AgZrNS in Pmn21 by r2SCAN -> net magnetization 0.00 Bohr magnetons per atom
Cs5Au5HgBi4 in P2/m by r2SCAN -> net magnetization 0.00 Bohr magnetons per atom
TaMn3Pd12 in P4/mmm by r2SCAN (remark: the magnetic order is undecided) -> net magnetization 0.89 Bohr magnetons per atom
Fe2PdSn in Cmcm by r2SCAN -> net magnetization 1.43 Bohr magnetons per atom
Co4Rh5Pt in Amm2 by r2SCAN -> net magnetization 1.31 Bohr magnetons per atom
potassium pentafluorotellurate(IV) in Pbcm by r²SCAN+rVV10 -> net magnetization 0.00 Bohr magnetons per atom
Ta3B in P4/mbm by r2SCAN -> net magnetization 0.00 Bohr magnetons per atom
Mg3MoN4 in Fmm2 by r2SCAN -> net magnetization 0.00 Bohr magnetons per atom
SrTiO2(TeO3) in P2_1 by r2SCAN -> net magnetization 0.00 Bohr magnetons per atom
CaAgCuCl4 in Cm by r2SCAN -> net magnetization 0.00 Bohr magnetons per atom
CuZr2N3 in P6_3/mcm by r2SCAN -> net magnetization 0.00 Bohr magnetons per atom
Nb6Mn6Ge4BAs in P-62m by r2SCAN -> net magnetization 0.00 Bohr magnetons per atom